Calculations on dolomite-type SrSn(BO3)2 with r2SCAN meta-GGA yield a linear strain along a (%) per 1% increase in volume of 0.16 and an axial strain ε_c (%) at a volume strain of 1% of 0.67.

Calculations on tetragonal MgGaN (space group P4/nmm, #129) with r2SCAN meta-GGA yield a linear strain along a (%) per 1% increase in volume of 0.39 and an axial strain ε_c (%) at a volume strain of 1% of 0.22.

Calculations on tetragonal YB4 (space group P4/mbm, #127) with r2SCAN meta-GGA yield a linear strain along a (%) per 1% increase in volume of 0.32 and an axial strain ε_c (%) at a volume strain of 1% of 0.36.

Calculations on tetragonal Ba4In2Te2Se5 (space group P4/mbm, #127) with r²SCAN+rVV10 yield a linear strain along a (%) per 1% increase in volume of 0.37 and an axial strain ε_c (%) at a volume strain of 1% of 0.27.

Calculations on monoclinic ScNbO4 (space group C2/m, #12) with r2SCAN meta-GGA yield a linear strain along a (%) per 1% increase in volume of 0.36, a relative change in lattice constant b (%) for a volume expansion of 1% of 0.27 and an axial strain ε_c (%) at a volume strain of 1% of 0.39.

Calculations on hydrohalite (NaCl·2H2O) with r²SCAN+rVV10 yield a linear strain along a (%) per 1% increase in volume of 0.43, a relative change in lattice constant b (%) for a volume expansion of 1% of 0.30 and an axial strain ε_c (%) at a volume strain of 1% of 0.38.

Calculations on tetragonal SrAl4 (space group I4/mmm, #139) with r2SCAN meta-GGA yield a linear strain along a (%) per 1% increase in volume of 0.37 and an axial strain ε_c (%) at a volume strain of 1% of 0.26.

With r2SCAN meta-GGA, we obtain for perovskite CaIrO3 a linear strain along a (%) per 1% increase in volume of 0.14, a relative change in lattice constant b (%) for a volume expansion of 1% of 0.37 and an axial strain ε_c (%) at a volume strain of 1% of 0.49.